First-principles data

With RPBE//rev-vdW-DF2, we obtain for Ir(cod)Cp adsorbed on Ir(211) precovered with 7.7 O per nm² (1.82 nm² cell, cod: 1,5-cyclooctadiene) (remark: the same calculation in rev-vdW-DF2 missed its lab check on clean surfaces) a formation energy (against Ir(cod)Cp(g)) of -0.12 eV.
With optB88-vdW//rev-vdW-DF2, we obtain for COOH on MeCp-covered Rh(211) (MeCp coverage 1.7 nm⁻²) (1.78 nm² cell) (remark: the same calculation in rev-vdW-DF2 missed its lab check on clean surfaces; the layer has a lower arrangement that the search missed) a formation energy (against H2O(g), CH4(g) and H2(g)) of 0.73 eV.